Calculated properties

Ag2ZnSiS2TeSe (P1); r2SCAN meta-GGA; directional harmonic mean hole mass ⟨1/mh*⟩⁻¹: 0.835 m₀; highest Gamma-point phonon wavenumber of the calculated cell: 490.3 cm⁻¹; ΔH_mix relative to Ag₂ZnSiS₂Te₂ (C2) and Ag₂ZnSiS₂Se₂ (C2): 3.917 meV/atom
AsPS₃ (Pc, No. 7); rVV10; directional harmonic mean hole mass ⟨1/mh*⟩⁻¹: 1.529 m₀; isotropic shear modulus μ (Hill approximation): 12.12 GPa; modulus of elasticity (Hill average): 30.55 GPa; highest Gamma-point phonon wavenumber of the calculated cell: 442.1 cm⁻¹; ΔH_mix relative to As₂S₃ (P21/c) and P₂S₃ (P21/c): -2.072 meV/atom; Poisson's ratio (Hill): 0.261
scandium aluminate (R3c, No. 161); TASK; directional harmonic mean hole mass ⟨1/mh*⟩⁻¹: 1.212 m₀
Ca₄CdTe₅ (I4/mmm, No. 139); r2SCAN meta-GGA; directional harmonic mean hole mass ⟨1/mh*⟩⁻¹: 0.437 m₀
SnTiSi2O7 (C2); optB88-vdW; directional harmonic mean hole mass ⟨1/mh*⟩⁻¹: 1.770 m₀
Rb6Te2SeS (P3); r²SCAN+SOC (remark: doubtful); directional harmonic mean hole mass ⟨1/mh*⟩⁻¹: 2.348 m₀
Al₅As₄Sb (I4̄, No. 82); r2SCAN meta-GGA; directional harmonic mean hole mass ⟨1/mh*⟩⁻¹: 0.257 m₀
LiYSe₂ (P3m1, No. 156); v2-sregTM; directional harmonic mean hole mass ⟨1/mh*⟩⁻¹: 0.506 m₀
NaSr₂Nb₃O₁₀ (P4/mmm, No. 123); r2SCAN meta-GGA (remark: doubtful); directional harmonic mean hole mass ⟨1/mh*⟩⁻¹: 2.065 m₀
CdSn₂Br₆ (C2/m, No. 12); HSE06 hybrid DFT; directional harmonic mean hole mass ⟨1/mh*⟩⁻¹: 0.734 m₀
CsKAg₂Te₂ (P3̄m1, No. 164); DFT (PBEsol); directional harmonic mean hole mass ⟨1/mh*⟩⁻¹: 0.123 m₀; isotropic shear modulus μ (Hill approximation): 15.57 GPa; modulus of elasticity (Hill average): 39.16 GPa; C11: 72.67 GPa; C12: 32.55 GPa
Na₂CrOCl₅ (Cm, No. 8); vdW-DF-cx (remark: doubtful); directional harmonic mean hole mass ⟨1/mh*⟩⁻¹: 5.911 m₀
InGaSSe₂ (Cc, No. 9); HSE12s (remark: doubtful); directional harmonic mean hole mass ⟨1/mh*⟩⁻¹: 1.214 m₀
LaIn₂AuO₆ (P1̄, No. 2); r2SCAN meta-GGA (remark: doubtful); directional harmonic mean hole mass ⟨1/mh*⟩⁻¹: 1.929 m₀
Lu₄S₂TeSeH₄ (C2/m, No. 12); r2SCAN meta-GGA; directional harmonic mean hole mass ⟨1/mh*⟩⁻¹: 0.241 m₀
Cu₂CrScO₄ (C2/m, No. 12); r2SCAN meta-GGA (remark: doubtful); directional harmonic mean hole mass ⟨1/mh*⟩⁻¹: 1.461 m₀
Cd₃Zn₂Se₂Te₃ (Imm2, No. 44); HLE16; directional harmonic mean hole mass ⟨1/mh*⟩⁻¹: 0.407 m₀
CdHgZnS3 (Imm2); r2SCAN meta-GGA; directional harmonic mean hole mass ⟨1/mh*⟩⁻¹: 0.296 m₀
Cu2Sc2SO3 (Cm); r2SCAN meta-GGA; directional harmonic mean hole mass ⟨1/mh*⟩⁻¹: 0.947 m₀
YTlSTe (R3m, No. 160); DFT-LDA; directional harmonic mean hole mass ⟨1/mh*⟩⁻¹: 0.254 m₀; isotropic shear modulus μ (Hill approximation): 20.00 GPa; modulus of elasticity (Hill average): 51.87 GPa; C11: 73.66 GPa; C12: 28.41 GPa
Ga₅Al₃Sb₇As (Pm, No. 6); r2SCAN meta-GGA; directional harmonic mean hole mass ⟨1/mh*⟩⁻¹: 0.131 m₀; highest Gamma-point phonon wavenumber of the calculated cell: 335.9 cm⁻¹; ΔH_mix relative to Ga₅Al₃Sb₈ (Amm2) and Ga₅Al₃As₈ (Amm2): 19.26 meV/atom
Sn₃PtS₄Se₂Te₂ (Cm, No. 8); r²SCAN+D3(BJ); directional harmonic mean hole mass ⟨1/mh*⟩⁻¹: 0.497 m₀; highest Gamma-point phonon wavenumber of the calculated cell: 301.0 cm⁻¹; ΔH_mix relative to Pt₂S₂SeTe (Pm) and Sn₂S₂SeTe (Pm): -21.64 meV/atom
Hg2Be4S3Se3 (P3m1); SOGGA; directional harmonic mean hole mass ⟨1/mh*⟩⁻¹: 0.619 m₀; isotropic shear modulus μ (Hill approximation): 34.79 GPa; modulus of elasticity (Hill average): 90.06 GPa; C11: 108.4 GPa; C12: 46.35 GPa
CaSF (C2/m, No. 12); HSEsol+SOC (remark: doubtful); directional harmonic mean hole mass ⟨1/mh*⟩⁻¹: 1.109 m₀
K₂GaF₅ (P4/mmm, No. 123); DFT (PBEsol) (remark: doubtful); directional harmonic mean hole mass ⟨1/mh*⟩⁻¹: 3.859 m₀
Ag₂GaBS₄ (I4̄, No. 82); DFT (PBEsol); directional harmonic mean hole mass ⟨1/mh*⟩⁻¹: 0.762 m₀; isotropic shear modulus μ (Hill approximation): 22.16 GPa; modulus of elasticity (Hill average): 61.21 GPa; C11: 115.2 GPa; C12: 75.68 GPa
RbNaCa2P2 (P4mm); r2SCAN meta-GGA; directional harmonic mean hole mass ⟨1/mh*⟩⁻¹: 0.829 m₀
MgCd₄Se₅ (I4̄, No. 82); DFT (PBEsol); directional harmonic mean hole mass ⟨1/mh*⟩⁻¹: 0.223 m₀; isotropic shear modulus μ (Hill approximation): 15.24 GPa; modulus of elasticity (Hill average): 41.57 GPa; C11: 67.33 GPa; C12: 40.27 GPa
CaPbTi₂O₆ (Pmm2, No. 25); r2SCAN meta-GGA (remark: doubtful); directional harmonic mean hole mass ⟨1/mh*⟩⁻¹: 1.378 m₀
Cs₃RbBr₄ (Cmmm, No. 65); TASK (remark: doubtful); directional harmonic mean hole mass ⟨1/mh*⟩⁻¹: 2.103 m₀
RbNa4CuO2Se (P4/mmm); DFT (PBEsol); directional harmonic mean hole mass ⟨1/mh*⟩⁻¹: 1.503 m₀; isotropic shear modulus μ (Hill approximation): 15.80 GPa; modulus of elasticity (Hill average): 40.99 GPa; C11: 56.75 GPa; C12: 22.05 GPa
Rb₃LaCl₆ (R3̄, No. 148); r²SCAN+D3(BJ)-ATM (remark: doubtful); directional harmonic mean hole mass ⟨1/mh*⟩⁻¹: 5.299 m₀